the aqueous conversion of [Bi(NH3)(H2O)7]³⁺ (square antiprismatic, singlet) to [Bi(NH3)(H2O)6]³⁺ (capped trigonal prismatic, singlet), balanced by liquid water by ωB97M-V/SMD//B3LYP-D4 with 12 explicit outer waters and a learned potential's vibrations (remark: not checked against measurements; unsure by about 10 kJ/mol) => standard Gibbs energy change at 25 °C 23.0 kJ/mol
O adsorbed on clean cubic TaN(100), coverage 10.4 nm⁻², periodic surface cell, 0.77 nm² in area by rev-vdW-DF2//r²SCAN+rVV10 (remark: a rebuilt layer, which a real surface needn't reach; r2SCAN+rVV10's magnetism here may be an artefact; the slab may be too thin; the starting surface has a lower form) => work function 5.30 eV, change in work function from the unmodified surface 1.79 eV
amorphous InGaZnO4 with 6.9 OH per nm², Cl atom (bonded to Zr; accepting an H bond from O; Cl-Zr 2.44 Å) of intact adsorbed ZrCl4, coverage 0.86 per nm² by r²SCAN+rVV10 (remark: one small patch, and a learned potential made the glass; the surface is metastable, as it has a lower form; a bond of the surface opens) => hydrogen-bond length from H to its acceptor (accepted from O) 2.46 Å, height above the adsorbate-free surface's top heavy atom 1.8 Å
reaction of adsorbed Mo(CH2CHCH2) with adsorbed H to give adsorbed Mo and adsorbed CH3CHCH2 on the (321) surface of molybdenum by r²SCAN+rVV10//rev-vdW-DF2 (remark: this method puts whole depositions too far uphill) => reaction energy (each species adsorbed separately) 0.92 eV
the reaction CH3C(O)O* + O* → CH2C(O)O* + OH* on Ni(111) by rev-vdW-DF2 (remark: this method missed its lab check; the barrier may be too low, as DFT didn't follow the whole path) => activation barrier from the separately adsorbed reactants 1.48 eV
N2 adsorbed at the Ni-terminated (100) face of δ-Ni2Si, with axes b < a < c by rev-vdW-DF2 => zero-point energy change on adsorption 0.06 eV, net Bader charge on the adsorbate -0.20 e, work function change on adsorption (one adsorbate per 1.05 nm²) 0.09 eV, highest harmonic wavenumber of the adsorbate 2186 cm-1
gallium nitride (P63mc), Cu interstitial at a threading edge dislocation, Burgers vector 1/3⟨11-20⟩, line along [0001], glide plane (1-100), core structure: 5/7 ring, one defect per 10.4 Å of line by HSE06 on r²SCAN geometries (remark: the same calculation in r2SCAN missed its lab check in Si) => binding energy to the dislocation (positive if they attract, Fermi level 1.6 eV above the valence band) 3.37 eV, binding energy to the dislocation (positive if they attract, Fermi level 2.8 eV above the valence band) 5.17 eV
H interstitial in amorphous In-Ga-Zn-O (In:Ga:Zn = 2:1:1), q = -1, O–H group with O–In = 2.19, 2.28, 2.47 Å and H···O = 2.27 Å to the next O by DFT-r2SCAN (remark: a learned potential made the glass; this method's wavenumbers just missed their lab check) => harmonic O-H stretch wavenumber 3613 cm-1, O-H bond length 0.974 Å, Bader charge of H 0.59 e
HfO2 layer on the (001) surface of germanium, mean line of the regular O atoms inside the amorphous HfO2 in a stack by r²SCAN ΔSCF on HSE06 geometries (remark: one small model of the interface) => core-level O 1s binding energy (from the valence band maximum of Ge, calibrated to one measured line) 529.55 eV
*SiCl2F → *SiClF + *Cl on NiSi2(111) (Si-terminated) by harmonic transition-state theory on optB88-vdW//rev-vdW-DF2 (remark: the same calculation in rev-vdW-DF2 missed its lab check on barriers) => log10 of the forward rate constant in s⁻¹ (200 °C) 3.2, log10 of the forward rate constant in s⁻¹ (300 °C) 4.8, log10 of the forward rate constant in s⁻¹ (400 °C) 6.0, log10 of the backward rate constant in s⁻¹ (300 °C, per site at unit coverages) 5.7
amorphous SiO2 with 4.1×10¹⁴ OH/cm², H2O adsorbed on a full inhibitor layer of benzotriazole (bound by benzotriazole + OH* → C6H4N3* + H2O; 2.1 per nm²), in-plane cell area 1.45 nm², pressure of the gas 10 Pa by transition-state theory on ωB97M-V//r²SCAN+rVV10 (remark: r2SCAN+rVV10 missed its lab check on layers' densities and losses; one patch of a glass that a learned potential made; the slab has a lower form) => log10 of the equilibrium fractional coverage by the intact molecule, ignoring reactions (250 °C) -6.4
amorphous Al2O3 with 7.2×10¹⁴ OH/cm², reaction O-[C4H12NSi]* + AlMe2(OiPr) → O-AlMe(OiPr)* + [C4H12NSi]Me (AlMe2(OiPr) = isopropoxodimethylaluminium) at a full inhibitor layer of bis(dimethylamino)dimethylsilane (bound by SiMe2(NMe2)2 + H* → SiC4H12N* + C2H7N; 1.8 per nm²), less one molecule per cell,, 1.11 nm² of surface per supercell by r²SCAN+rVV10 (remark: not checked against measurements; from a constrained structure, not a true saddle; one patch of a glass that a learned potential made; other bonds change too; the slab has a lower form) => transition-state energy (relative to the separated reactants) -0.80 eV, activation barrier (from the adsorbed state) 1.71 eV
second transition state in the aqueous cleavage of the Si-Si bond of Si(SiH3)2(OH)-SiH3 (a cluster model of silicon) by two HF, 3 further explicit waters, etchant at 1 mol/L, its parts already together, associative path; at this point: Si-Si breaks by B3LYP-D4/C-PCM => Si-Si distance (bond to the leaving group) 3.517 Å, magnitude of the imaginary frequency 64 cm-1
polar orthorhombic (Pca21) Hf0.5Zr0.5O2 with Y on 6.25% of the cation sites, Ga on 6.25% of the cation sites and compensating vacancies on 3.12% of the O sites, stress-free, one quasi-random Hf14Zr14Y2Ga2O62 cell, uniform polarization reversal through the tetragonal structure by r²SCAN+rVV10 (remark: the tetragonal structure is distorted) => mean travel of the anions relative to the cations 0.437 Å, effective charge of an anion over its travel -1.96 e
CH2C* → CHC* + H* step on the Si-terminated IrSi(011) slab (axes b < a < c) by optB88-vdW//rev-vdW-DF2 (remark: not checked against measurements) => reaction energy (each species adsorbed separately) 0.52 eV
gaseous Ti(nPr)4 by PBE0-D3(BJ) => Ti-C distance (centre to ligand) 2.070 Å, intrinsic atomic orbital charge on the central Ti 1.39 e, Bader charge on the central Ti 1.92 e